formula & symmetry & functional & net spin moment [μB/atom] & lab value \\
\hline
Co & Fm-3m & LDA & 1.60 & saturation moment per atom 1.7 μB (fcc, bulk phase value) \\